DFT results

formula & space group & method & remark & top zone-centre optical mode [1/cm] \\
\hline
cubic Ba₆GeO₈ & Fm-3m & rigid-ion Morse (force field) & without LO-TO splitting & 608 \\